Simulation summary

[DFT (r2SCAN)] La₂MnGaO₆ in C2/m, monoclinic: largest atomic magnetic moment = 3.23 Bohr magnetons, saturation magnetization = 0.00 T, energy by which FM order is favored over the best competing order = -1.8 meV per magnetic atom